First-principles data

CoMn in Pm-3m, cubic by r²SCAN → bulk modulus B 205 GPa
Mg3InAl in Pnma by r²SCAN (remark: metallic, and in good metals electrons carry most of the heat) → B/G 1.88, longitudinal acoustic velocity 5.03 km/s, transverse sound velocity 2.80 km/s, average elastic wave velocity vm 3.12 km/s, Debye temperature 337 K, minimum lattice thermal conductivity κ_min 0.78 W/mK
LiCe3SiS7 in P63 by r²SCAN → magnetic polarization J 0.13 T
pyrochlore praseodymium zirconate by r²SCAN → me* 0.88 m₀
Li2Rb2Te4Th in C2/m, monoclinic by r2SCAN+rVV10 → B/G 1.74, longitudinal acoustic velocity 2.97 km/s, transverse sound velocity 1.69 km/s, average elastic wave velocity vm 1.88 km/s, Debye temperature 173 K, minimum lattice thermal conductivity κ_min 0.34 W/mK
ScPd7Sb2 in I4/mmm by r²SCAN → imaginary part of the interband dielectric function at 3 eV 12, imaginary part of the interband dielectric function at 5 eV 6.8
C3H6Br2Cu2N6 in P2_1/m, monoclinic by r2SCAN+rVV10 → mean Bader basin volume V_Bader of Cu 13.6 Å³, mean Bader basin volume V_Bader of C 4.7 Å³, mean Bader basin volume V_Bader of N 15.6 Å³, mean Bader basin volume V_Bader of H 3.3 Å³, mean Bader basin volume V_Bader of Br 31.9 Å³
Ge3InLa2Rh4 in P-4m2, tetragonal by r²SCAN → real part of the dielectric function at 633 nm 0.48, imaginary permittivity ε″ at 633 nm 16
PrRhSi2 in Cmcm, orthorhombic by r²SCAN → ΔEf -0.98 eV/atom
Rb2TcI4Br2 in C2/m by r2SCAN+rVV10 → 4p orbital population per Br atom (occupied states) 5.4, band center ε_4p − E_VBM of occupied Br states -2.21 eV
O12Rb2W3Zr in R-3m, rhombohedral by r2SCAN shifted to the HSE06 gap → RI at 589 nm (polarization ⊥ c) 2.19, refractive index for 589 nm light polarised parallel to the c-axis 2.24
DyNa2SbTe4 in P2/m, monoclinic by r2SCAN+rVV10 (remark: 4f levels left out) → formation energy relative to the convex hull 5 meV/atom, ρ_calc 5.61 g/cm³, spin-orbit-corrected formation energy per atom -1.031 eV/atom
Bi4Pd15Pt in P4/mmm, tetragonal by r²SCAN → intensity reflection coefficient at 450 nm 64 %, intensity reflection coefficient at 550 nm 66 %, intensity reflection coefficient at 633 nm 66 %, intensity reflection coefficient at 650 nm 65 %
CPSb2Zr4 in P-3m1, trigonal by r²SCAN → 4d orbital population per Zr atom (occupied states) 3.1, 2p orbital population per C atom (occupied states) 3.3, occupied C 2p band center relative to the Fermi level -2.84 eV, 5s orbital population per Sb atom (occupied states) 1.5, occupied Sb 5s band center relative to the Fermi level -9.54 eV, 5p orbital population per Sb atom (occupied states) 3.6
Al3Dy in R-3m, rhombohedral by r²SCAN → Dy 5d PDOS at EF (states/eV/Dy atom) 0.40, Al 3p PDOS at EF (states/eV/Al atom) 0.20
Ce2Rb2S6Sc in C2/m, monoclinic by r2SCAN+rVV10 → magnetic polarization J 0.036 T, spin polarization at EF 100 %